Compound; System; Method; Mean length of the Rh–H bonds joining the added atoms to the substrate [Å]
single H adsorbate per surface cell on the (110) surface of CsCl-type RhAl; surface area per cell: 100 Å²; r2SCAN; 1.83